* gaseous silicon dichloride (SiCl2), Cl atom (bonded to Si; one of 2 alike), free molecule: PBEsol ΔSCF on r2SCAN+rVV10 geometries Cl 2p3/2 photoelectron peak position on a vacuum-referenced binding-energy scale calibrated with one experimental line 206.15 eV, Cl 2p3/2 binding energy shift relative to Cl bonded to H in gas-phase HCl -1.24 eV
* Ru(0001), with a quarter layer of O in hcp hollows (2×2), Cl atom (bonded to 3 Ru of the surface) of reacted HCl (split into Cl (on Ru) and H (on Ru)), coverage 0.99 per nm²: RPBE ΔSCF on r2SCAN+rVV10 geometries (remark: other products may be lower) BE(Cl 2p3/2) relative to the Fermi edge with single-line experimental calibration 198.60 eV
* bare cubic TaN(100), distorted, Cl atom (bonded to Ta of the surface) of reacted ClF3 (split into Cl (on Ta) and 3 × F (on Ta)), coverage 0.65 per nm²: PBEsol ΔSCF on r2SCAN+rVV10 geometries (remark: its lab check passed, but had no case like this; the thin slab distorts; the surface is metastable, as it has a lower form; the slab is probably too thin, so it may be 0.4 eV off; other products may be lower) BE(Cl 2p3/2) relative to the Fermi edge with single-line experimental calibration 198.28 eV
* Mo(110), with half a layer of O in threefold hollows (2×1), Cl atom (bonded to Mo; one of 2 alike) of intact adsorbed MoO2Cl2, coverage 0.89 per nm²: RPBE ΔSCF on r2SCAN+rVV10 geometries (remark: its lab check passed, but had no case like this; partly dissociated, with a bond stretched by over 18%) BE(Cl 2p3/2) relative to the Fermi edge with single-line experimental calibration 198.01 eV
* amorphous SiO2 with 4.1 OH per nm², Cl atom (bonded to Zr; one of 4 alike) of intact adsorbed ZrCl4, coverage 0.69 per nm²: r2SCAN ΔSCF on r2SCAN+rVV10 geometries (remark: its lab check passed, but had no case like this; one small patch, and a learned potential made the glass; the surface is metastable, as it has a lower form) Cl 2p3/2 binding energy (referenced to the vacuum level of the adsorbate-free surface, calibrated to one measured line) 204.09 eV
* HfO₂ (amorphous, 6.7 surface OH per nm²), Cl atom (in Cl2HHfO; bonded to Hf; one of 2 alike) of the adsorbed product of the step O-HfCl3* + H2O → O-HfCl2(OH)* + HCl (earlier: HfCl4 binds at O-H and loses Cl as HCl), at a coverage of 0.84/nm²: PBEsol ΔSCF on r2SCAN+rVV10 geometries (remark: its lab check passed, but had no case like this; one small patch, and a learned potential made the glass; the product may have lower forms) Cl 2p3/2 binding energy (referenced to the vacuum level of the adsorbate-free surface, calibrated to one measured line) 203.32 eV
* bare (0001)-oriented cobalt surface, Cl atom (bonded to Mo) of intact adsorbed MoCl5, at a coverage of 1.19/nm²: RPBE ΔSCF on r2SCAN+rVV10 geometries (remark: its lab check passed, but had no case like this; at best metastable, as a reacted form is lower; a charge-transfer final state, so the main line may lie higher) BE(Cl 2p3/2) relative to the Fermi edge with single-line experimental calibration 197.61 eV
* (2×2) phase of fcc-site O on Ir(111) at 1/4 ML coverage, Cl atom (bonded to Ta; Cl-Ta 2.34 Å) of intact adsorbed TaCl5, at a coverage of 0.98/nm²: RPBE ΔSCF on r2SCAN+rVV10 geometries (remark: its lab check passed, but had no case like this; at best metastable, as a reacted form is lower; a bond of the surface opens) BE(Cl 2p3/2) relative to the Fermi edge with single-line experimental calibration 197.60 eV
* bare Al(111), Cl atom (in Cl2MoO2; bonded to Mo) of reacted MoO2Cl2 (split into ClMo (on Al), 2 × O (on Al) and Cl (on Al)), coverage 0.91 per nm²: PBEsol ΔSCF on r2SCAN+rVV10 geometries (remark: its lab check passed, but had no case like this; other products may be lower) BE(Cl 2p3/2) relative to the Fermi edge with single-line experimental calibration 198.30 eV
* AlN(0001) surface with three F atoms per four surface Al atoms, Cl atom (bonded to Al of the surface) of reacted AlMe2Cl (split into C2H6Al (on Al and F) and Cl (on Al)), at a coverage of 1.00/nm²: r2SCAN ΔSCF on r2SCAN+rVV10 geometries (remark: its lab check passed, but had no case like this; the slab has an unscreened polarization field; the slab's own field lowers the top's lines by roughly 0.55 eV against the substrate's; other products may be lower) Cl 2p3/2 binding energy (referenced to the vacuum level of the adsorbate-free surface, calibrated to one measured line) 204.63 eV
* bare NiSi(010), in the setting Pnma, whose b is the shortest axis, Cl atom (bonded to Si of the surface; one of 2 alike) of reacted Si2Cl6 (split into Cl4Si2 (on Ni and Si) and 2 × Cl (on Si)), coverage 0.89 per nm²: RPBE ΔSCF on r2SCAN+rVV10 geometries (remark: its lab check passed, but had no case like this; the thin slab distorts; the surface is metastable, as it has a lower form; other products may be lower) BE(Cl 2p3/2) relative to the Fermi edge with single-line experimental calibration 198.59 eV
* clean Si-Co-Si trilayer-terminated CoSi₂(111), Cl atom (in Cl2W; bonded to W) of reacted WCl5 (split into Cl2W (on Co and Si), 2 × Cl (on Si) and Cl (on Co and Si)), at a coverage of 0.91/nm²: RPBE ΔSCF on r2SCAN+rVV10 geometries (remark: its lab check passed, but had no case like this; other products may be lower) BE(Cl 2p3/2) relative to the Fermi edge with single-line experimental calibration 198.04 eV
* amorphous Al2O3 with 7.2 F per nm², Cl atom (bonded to Zr, and to Al of the surface) of intact adsorbed ZrCl4, coverage 0.90 per nm²: HSE06 ΔSCF on r2SCAN+rVV10 geometries (remark: its lab check passed, but had no case like this; one small patch, and a learned potential made the glass; the surface is metastable, as it has a lower form; a bond of the surface opens) Cl 2p3/2 binding energy (referenced to the vacuum level of the adsorbate-free surface, calibrated to one measured line) 205.62 eV
* clean amorphous InGaZnO₄ surface, Cl atom (bonded to Ta; Cl-Ta 2.26 Å; one of 2 alike) of intact adsorbed TaCl5, at a coverage of 0.86/nm²: r2SCAN ΔSCF on r2SCAN+rVV10 geometries (remark: its lab check passed, but had no case like this; one small patch, and a learned potential made the glass; partly dissociated, with a bond stretched by over 18%; a bond of the surface opens) Cl 2p3/2 binding energy (referenced to the vacuum level of the adsorbate-free surface, calibrated to one measured line) 205.31 eV
* (111) surface of TiN with a full oxygen overlayer where the next nitrogen layer would lie and hydrogen on every third oxygen atom, Cl atom (bonded to Ti of the surface; accepting an H bond from O; one of 2 alike) of reacted Cl2 (split into 2 × Cl (on Ti)), at a coverage of 1.08/nm²: r2SCAN ΔSCF on r2SCAN+rVV10 geometries (remark: its lab check passed, but had no case like this; an idealized termination; other products may be lower) BE(Cl 2p3/2) relative to the Fermi edge with single-line experimental calibration 198.55 eV
* H/Si(100)-(2×1) (1 ML, one H per dimer atom), Cl atom (bonded to Hf; one of 4 alike) of intact adsorbed HfCl4, at a coverage of 0.85/nm²: PBEsol ΔSCF on r2SCAN+rVV10 geometries (remark: its lab check passed, but had no case like this) Cl 2p3/2 binding energy (referenced to the vacuum level of the adsorbate-free surface, calibrated to one measured line) 204.34 eV
* bare W(110), Cl atom (in ClMoO2; bonded to Mo, and to W of the surface) of reacted MoO2Cl2 (split into ClMoO2 (on W) and Cl (on W)), coverage 0.88 per nm²: r2SCAN ΔSCF on r2SCAN+rVV10 geometries (remark: its lab check passed, but had no case like this; other products may be lower) BE(Cl 2p3/2) relative to the Fermi edge with single-line experimental calibration 198.86 eV
* clean RuAl(110), Cl atom (in Cl3W; bonded to W, and to Ru of the surface) of reacted WCl5 (split into Cl3W (on Al and Ru) and 2 × Cl (on Al and Ru)), at a coverage of 1.00/nm²: RPBE ΔSCF on r2SCAN+rVV10 geometries (remark: its lab check passed, but had no case like this; other products may be lower) BE(Cl 2p3/2) relative to the Fermi edge with single-line experimental calibration 198.73 eV
* clean InP(110), Cl atom (bonded to Hf, and to In of the surface; one of 2 alike) of intact adsorbed HfCl4, at a coverage of 0.68/nm²: HSE06 ΔSCF on r2SCAN+rVV10 geometries (remark: its lab check passed, but had no case like this) Cl 2p3/2 binding energy (referenced to the vacuum level of the adsorbate-free surface, calibrated to one measured line) 203.84 eV
* bare (111)-oriented copper surface, Cl atom (in ClSi; bonded to Si) of reacted SiCl2 (split into ClSi (on Cu) and Cl (on Cu)), at a coverage of 1.14/nm²: r2SCAN ΔSCF on r2SCAN+rVV10 geometries (remark: its lab check passed, but had no case like this; other products may be lower) BE(Cl 2p3/2) relative to the Fermi edge with single-line experimental calibration 199.13 eV
* clean (0001) surface of β-Si₃N₄, Cl atom (bonded to Al, and to Si of the surface) of intact adsorbed AlMe2Cl, at a coverage of 0.67/nm²: PBEsol ΔSCF on r2SCAN+rVV10 geometries (remark: its lab check passed, but had no case like this; the surface is metastable, as it has a lower form; at best metastable, as a reacted form is lower) Cl 2p3/2 binding energy (referenced to the vacuum level of the adsorbate-free surface, calibrated to one measured line) 206.42 eV
* H:Si₀.₅Ge₀.₅(100)-(2×1) with both atoms of every dimer singly H-terminated, Cl atom (bonded to Al; one of 3 alike) of intact adsorbed AlCl3, at a coverage of 0.82/nm²: r2SCAN ΔSCF on r2SCAN+rVV10 geometries (remark: its lab check passed, but had no case like this; one random arrangement of the alloy) Cl 2p3/2 binding energy (referenced to the vacuum level of the adsorbate-free surface, calibrated to one measured line) 203.83 eV
* pristine (101) facet of anatase TiO₂, Cl atom (in Cl3Hf; bonded to Hf, and to Ti of the surface; one of 2 alike) of the adsorbed product of the step HfCl4 → HfCl3* + Cl*, at a coverage of 0.86/nm²: PBEsol ΔSCF on r2SCAN+rVV10 geometries (remark: its lab check passed, but had no case like this; the product may have lower forms) Cl 2p3/2 binding energy (referenced to the vacuum level of the adsorbate-free surface, calibrated to one measured line) 203.75 eV